First-principles data

MgZr3O [Pm-3m], N substituting for O, 1 in 8 | WC | computed highest occupied to lowest unoccupied eigenvalue gap: 0.000 eV
ZrTi4NbN6 [P3m1], neutral O interstitial, 48-atom cell | GAM | mean density of states in a window of roughly ±0.4 eV centred on E_F: 0.399 states/eV per atom
protactinium diphosphide [P4/nmm], neutral P vacancy (5-fold site), supercell size: 24 atoms, chemical potential limit: P-rich | HSE06 (remark: doubtful: it includes the strain energy of another functional's geometry) | formation energy: 3.49 eV
CaLa3Se4 [Pm-3m] | HISS | mean density of states in a window of roughly ±0.4 eV centred on E_F: 0.408 states/eV per atom
HfV3In2C2 [P3m1], (11-20)-oriented surface, slab thickness = 6.1 Å | PBEsol | E_surf: 2.33 J/m²
Ta4Mn [I4/m], (110)-oriented surface, slab thickness = 10.2 Å | r²SCAN+rVV10 | mean density of states in a window of roughly ±0.2 eV centred on E_F: 0.808 states/eV per atom
Mo2IrRh [Pmm2], neutral Rh antisite on the Mo site (site 1 of 2), 32-atom simulation cell | vdW-DF-C09 | mean density of states in a window of roughly ±0.4 eV centred on E_F: 0.728 states/eV per atom
cubic potassium hexafluoromanganate(IV), substitutional Cs impurity at the K site, 1/8 substitution | SOGGA11 | total magnetic moment per cell: 12 Bohr magnetons | maximum site-projected spin moment: 2.668 Bohr magnetons
BaGaSnH [P3m1], (11-20) surface, 11.3 Å film | r²SCAN+SOC | electron affinity χ: 3.27 eV
Pb2STe [C2/m], (001)-oriented surface, slab thickness = 7.2 Å | HSE06 | mean nearest-neighbour (NN) spacing: 2.882 angstrom | film thickness measured between the outermost atomic centers: 6.092 angstrom | closest atom–atom distance: 2.805 angstrom
MgZnGeSi2O8 [Cm] | r²SCAN+D3(BJ) | computed bandgap: 3.18 eV
3R-ScAgO2, (11-20)-oriented surface, slab thickness = 9.6 Å | HSE06 | ionization potential (IP): 5.62 eV